Calculated properties

- Rb4ClBr3 (Pm-3m), -1.2% uniaxial strain along [110]: HSE (remark: without LO-TO splitting) top zone-centre optical mode 93 cm-1